- GdPb₃ [#221]: DFT-r2SCAN reflectance (λ = 450 nm) 67 %, reflectance (λ = 550 nm) 69 %, reflectance (λ = 633 nm) 73 %, reflectance (λ = 650 nm) 74 %
- SrCu6Ga6 [Immm]: DFT-r2SCAN reflectance (λ = 450 nm) 65 %, reflectance (λ = 550 nm) 67 %, reflectance (λ = 633 nm) 67 %, reflectance (λ = 650 nm) 67 %
- Y₃Ru₂Pd [#123]: DFT-r2SCAN reflectance (λ = 450 nm) 45 %, reflectance (λ = 550 nm) 43 %, reflectance (λ = 633 nm) 53 %, reflectance (λ = 650 nm) 54 %
- Y5RhS4 [I4/mmm]: DFT-r2SCAN reflectance (λ = 450 nm) 40 %, reflectance (λ = 550 nm) 29 %, reflectance (λ = 633 nm) 43 %, reflectance (λ = 650 nm) 45 %